polar orthorhombic (Pca21) ZrO₂ ((101) film, equibiaxial strain +3% (tensile positive)) was studied in HSE06 on r2SCAN+rVV10 geometries (remark: not checked against measurements), where its calculated bandgap equals 5.41 eV.
Within HSE06 on r2SCAN+rVV10 geometries, wurtzite-type Al₀.₇₅Sc₀.₂₅N containing O at 6.25% of anion sites and charge-balancing cation vacancies at 2.08% of cation sites ((0001) film biaxially strained by +2%, one Al₃₅Sc₁₂N₄₅O₃ SQS, P reversal in 48 f.u., lowest path found, path unconstrained) is found to have a calculated bandgap (at the transition state) of 4.19 eV.
Within HSE06 on r2SCAN+rVV10 geometries, vacancy-compensated Sr-doped Pca2₁ Hf₀.₅Zr₀.₅O₂, Sr on 6.25% of cation sites and vacancies on 3.12% of O sites (Hf₁₅Zr₁₅Sr₂O₆₂ SQS supercell, one configuration, matched to the polar phase's (001) plane at -2% biaxial strain, own lowest-energy orientation) (remark: not checked against measurements) is found to have a calculated bandgap (counting any defect levels) of 5.18 eV.
HfO₂ + 6.25 at.% Sr + 6.25 at.% W (cation basis), orthorhombic Pbca, antipolar (cell and ions relaxed to zero stress, single Hf₂₈Sr₂W₂O₆₄ SQS cell) was studied in LDA (remark: not checked against measurements), where its calculated bandgap (counting any defect levels) equals 2.31 eV.
Within r2SCAN+rVV10, zincblende ZnO with 12.5% Ga and 6.25% charge-compensating vacancies on the cation sublattice (cell and ions relaxed to zero stress, single Zn₃₉Ga₆O₄₈ SQS cell) (remark: the same calculation in HSE06 missed its lab check) is found to have a calculated bandgap (counting any defect levels) of 1.09 eV.
Within GGA-PBEsol, ZrO₂ + 12.5 at.% La + 6.25 at.% Mo (cation basis), orthorhombic Pbca, antipolar (cell and ions relaxed to zero stress, single Zr₂₆La₄Mo₂O₆₄ SQS cell) (remark: not checked against measurements) is found to have a calculated bandgap (counting any defect levels) of 1.87 eV.
wurtzite GaN alloyed with Lu at 33.3% of the cation sites (Ga₃₂Lu₁₆N₄₈ SQS (one configuration), (0001) film strained biaxially by 0%, homogeneous +P to -P or reverse switching through the layered hexagonal structure) was studied in HSE06 on r2SCAN+rVV10 geometries, where its calculated bandgap (at the transition state) equals 2.71 eV.
TiO₂ (anatase, 16 f.u.) with V on 1 of the Ti sites and N on 1 of the O sites (cell relaxed to zero stress, most favorable configuration found, in space group Pm) was studied in HSE06 on r2SCAN+rVV10 geometries (remark: not checked against measurements), where its calculated bandgap equals 3.28 eV.
Within HSE, HfO₂ in the polar orthorhombic Pca2₁ phase with La on 12.5% of the cation sublattice, layered by filling adjacent cation planes ⊥ b in turn, and charge-compensating vacancies on 3.12% of O sites (Hf₂₈La₄O₆₂ supercell, cell shape and volume relaxed to zero stress) (remark: not checked against measurements) is found to have a calculated bandgap (counting any defect levels) of 5.07 eV.
Within HSE06 on r2SCAN+rVV10 geometries, antipolar orthorhombic (Pbca) Hf0.5Zr0.5O2 with Al on 12.5% of the cation sites and compensating vacancies on 3.12% of the O sites (clamped to the polar phase's (111) plane at 0% biaxial strain, in its own lowest orientation, one quasi-random Hf14Zr14Al4O62 cell) (remark: not checked against measurements) is found to have a calculated bandgap (counting any defect levels) of 5.39 eV.
(Ge, Sn) co-doped monoclinic ZrO₂ (P21/c) with 6.25% Ge and 6.25% Sn on the cation sites (cell and ions relaxed to zero stress, single Zr₂₈Ge₂Sn₂O₆₄ SQS cell) was studied in r²SCAN (remark: not checked against measurements), where its calculated bandgap (counting any defect levels) equals 4.11 eV.
polar orthorhombic (Pca21) HfO2 with S on 6.25% of the anion sites (stress-free, Hf32O60S4 cell, uniform polarization reversal through the tetragonal structure) was studied in HSE06 on r2SCAN+rVV10 geometries (remark: the tetragonal structure is distorted), where its calculated bandgap (at the transition state) equals 3.67 eV.